First-principles data

formula; symmetry; case; theory; remark; result
BaMgBiF; P4/nmm; (100) surface, 13.9 Å film; hybrid DFT (HSE06); -; surface formation energy 0.57 J m⁻²
Nb4AgAu3In4; Imm2; -; hybrid DFT (HSE06); -; "electronic DOS in a window of about ±0.4 eV centered on the Fermi energy 0.585 states/eV per atom; NbAuIn–NbAgIn mixing energy (P63/mmc endmembers as reference) -1.790 meV per atom"
Ag7Au2Cu; Pm, #6; -; HISS; -; electronic DOS in a window of about ±0.4 eV centered on the Fermi energy 0.205 states/eV per atom
Pt3Se7TaTe; -; two-dimensional crystal; MS-B86bl; -; electronic DOS in a window of about ±0.4 eV centered on the Fermi energy 0.398 states/eV per atom
AcHgIO6; P312, #149; neutral Cu at an interstitial site (Cu_i), 27-atom supercell, elemental reference states; DFT (PBEsol); -; energy of formation 2.09 eV
Al5Sc6Zn; Cmmm, #65; neutral N at an interstitial site (N_i), 36-atom simulation cell; DFT (r2SCAN); -; electronic DOS in a window of about ±0.4 eV centered on the Fermi energy 0.440 states/eV per atom
C3NbTa2W; R3m, #160; (11-20)-oriented surface, thickness t = 6.2 Å; optPBE-vdW; doubtful: it includes the strain energy of another functional's geometry; surface formation energy 3.25 J m⁻²
Sr2Pd4PAs3; P-4m2; neutral Pd-on-As antisite (4-fold site), 40-atom cell; AM05; -; electronic DOS in a window of about ±0.4 eV centered on the Fermi energy 0.539 states/eV per atom
CuGa2NiZr8; P422, #89; -; hybrid DFT (HSE06); -; calculated energy band gap 0.00 eV
TiTaMoIr; -; (110) film, about 9 Å thick, with Rh for the outermost Ir; HISS+SOC; -; calculated energy band gap 0.00 eV
IrPb; Cmcm, #63; -; DFT (r2SCAN); -; "mass density 15.72 g/cm^3; mean nearest-neighbour (NN) spacing 2.782 Å; lattice parameter a 4.147 Å; cell parameter along the b axis 7.187 Å; lattice constant c 5.663 Å; average nearest-neighbor distance around Pb (CN = 6) 2.782 Å"
Be17Hf2; R-3m, #166; Ti replacing Hf (TiHf), 1 out of 4; DFT (r2SCAN); -; "lattice parameter a 7.438 Å; lattice constant c 10.85 Å; average of the 19 shortest interatomic distances from the doping site 2.721 Å; lattice volume change on a per-atom basis -1.191 %"
N7Ti5Zr2; R-3m, #166; -; DFT (r2SCAN); -; electronic DOS in a window of about ±0.4 eV centered on the Fermi energy 0.394 states/eV per atom
LuNaO2; R-3m, #166; (10-10)-oriented surface, thickness t = 9.5 Å; r²SCAN+D3(BJ); -; E_vac − E_CBM 2.22 eV
CsCl-type InRh; Pm-3m, #221; Si replacing In (SiIn), 3.7% Si doping; DFT (PBEsol); -; electronic DOS in a window of about ±0.4 eV centered on the Fermi energy 0.522 states/eV per atom
Heusler Co2MnSi; -; Hf replacing Co (HfCo), 1 out of 16; SOGGA11; -; "electronic DOS in a window of about ±0.4 eV centered on the Fermi energy 0.591 states/eV per atom; spin polarization around the Fermi energy 3.54 %; total spin moment per cell 38.63 Bohr magnetons; maximum local spin moment 2.944 Bohr magnetons"